Compound	Space group	System	Theory	Energy of substitution [eV]
Pd₆NbSc	No. 123	substitutional Au impurity at the Pd site (Au_Pd) (next to 4 Nb and 8 Pd), 1 out of 24	r²SCAN+rVV10	0.83